First-principles data

At the r²SCAN+rVV10 level, monoclinic C$_{11}$H$_8$Br$_2$N$_4$ (No. 9) shows an electron DOS effective mass of 7.4 m_e, an effective density of states at the conduction band edge at room temperature of 5e+20 cm⁻³, an energy of the next conduction band above the lowest one of 0.00 eV, a m$_h$* of 6.1 m_e, an effective hole mass for density of states calculations of 5.8 m_e and an effective density of states in the valence band at room temperature of 3.5e+20 cm⁻³.